| Crystal | Space group | Functional | Formation energy [eV/atom] |
|---|---|---|---|
| ZrTa2SiC4 | R3m | r2SCAN | -0.40 |